DFT results

ZrNbN2 [P-6m2, No. 187]; DFT (PBE); N(E) within ~0.2 eV of EF 0.488 states/eV per atom; average Fermi velocity 5.289 10⁵ m/s